Computed values

At the r2SCAN level, an O atom (bonded to 2 In and 1 Ga; 3.38 Å from the defect) at an O vacancy (charge 0; the missing O was bonded to 1 In and 3 Zn; nearest metals Zn at 1.7 Å, Zn at 1.9 Å, In at 2.0 Å, Zn at 2.5 Å and Ga at 3.5 Å) in amorphous InGaZnO4 (remark: not checked against measurements; a learned potential made the glass; it may ionize in a larger cell; with the core hole its sign may differ) shows an O 1s XPS binding energy shift (initial-state approximation) referenced to the mean of all O sites in the defect-free film of -0.24 eV and an initial-state ΔBE(O 1s) vs. the same atom without the defect of -0.09 eV.